{"formula": "overlayer of N atoms on the mixed Ni/Si termination of NiSi(010) (axes chosen so that b < a < c)", "case": "surface cell area 1.16 nm²", "xc": "r2SCAN+rVV10//rev-vdW-DF2", "remark": "not checked against measurements; the surface itself rearranges; lies above a mixture of thinner and denser layers in rev-vdW-DF2", "mean formation energy per adsorbate (14.7 per nm², against N2(g)) [eV]": -0.51}
{"formula": "aqueous Si-O scission with HF as the etching species (Si(OH)₃-OSiH₃ cluster for SiO₂)", "case": "with 6 extra explicit water molecules and 1 M etchant, via an associative route", "xc": "ωB97M-V/SMD//B3LYP-D4", "remark": "this method missed its lab check", "electronic energy of the reactant complex relative to the separated reactants [kJ/mol]": -58.1, "electronic energy of the first transition state relative to the separated reactants (Si-F forms) [kJ/mol]": -28.2, "electronic energy of the first intermediate relative to the separated reactants (adduct) [kJ/mol]": -47.2, "electronic energy of the second transition state relative to the separated reactants (H transfer) [kJ/mol]": -38.0, "electronic energy of the second intermediate relative to the separated reactants (adduct) [kJ/mol]": -42.7, "electronic energy of the third transition state relative to the separated reactants (Si-O breaks) [kJ/mol]": -39.6}
{"formula": "normal-density amorphous SiO₂ generated by bond switching", "case": "one H2 molecule, single-cell bottleneck, center-to-nearest-atom distance 2.53 Å in the pristine glass, closest approach 2.58 Å between H and O", "xc": "PBE0-D3(BJ) on r2SCAN+rVV10 geometries", "remark": "the same calculation in r2SCAN+rVV10 missed its lab check on average over such films; the glass is a bond-switching model", "barrier to permeation (highest point of the easiest path through the glass, relative to the free gas) [eV]": 0.03, "barrier to diffusion (highest point of the easiest path through the glass, relative to the lowest site) [eV]": 0.18}
{"formula": "free-standing (110) film of 8 cation layers cut from zinc blende (F-43m) AlN", "case": "indexing cell: 4.4 × 4.4 × 4.4 Å, adsorbates: none", "xc": "r2SCAN+rVV10", "remark": "not checked against measurements", "mean bond length of N bound to 3 cations (at the surface) [Å]": 1.81, "mean Bader charge of N bound to 3 cations (at the surface) [e]": -2.34}
{"formula": "clean silicon (001) 2×1 surface under an equibiaxial in-plane strain of −1.5%", "case": "reaction Bi (second layer) + Si (top layer) → Bi (top layer) + Si (second layer) (direct exchange between the top two layers; the two bonded atoms swap places directly, with no adatom or vacancy to help), 2.29 nm² surface cell", "xc": "r2SCAN+rVV10", "zero-point correction to the activation barrier (from an intermediate) [eV]": -0.03, "zero-point correction to the reaction energy [eV]": 0.02}
{"formula": "Sc-substituted wurtzite AlN (8.33% cation-site substitution)", "case": "(0001) layer under equibiaxial strain of +2%, one Al₄₄Sc₄N₄₈ special quasi-random cell, domain-wall-free polarity inversion through the h-BN-like layered structure", "xc": "PBEsol", "remark": "the same calculation in r2SCAN+rVV10 missed its lab check; real films switch at far lower fields", "intrinsic coercive field from the path's steepest slope (forward) [MV/cm]": 21.8, "intrinsic coercive field from the path's steepest slope (backward) [MV/cm]": 21.9}
{"formula": "gas-phase reaction [Sn(OiPr)4]2 → 2 Sn(OiPr)4", "xc": "ωB97M(2)//PBE0-D3(BJ)", "remark": "not checked against measurements", "dissociation enthalpy at 298 K [kJ/mol]": 142.3}
{"formula": "pristine amorphous Al₂O₃", "case": "reaction Ru(EtCp)2 → Ru(EtCp)* + EtCp* (Ru(EtCp)2 = bis(ethylcyclopentadienyl)ruthenium), 1.11 nm² supercell", "xc": "r2SCAN+rVV10", "remark": "one patch of a glass that a learned potential made", "length of the new Ru-O bond in the product [Å]": 2.21, "length of the new C-Al bond in the product [Å]": 2.09}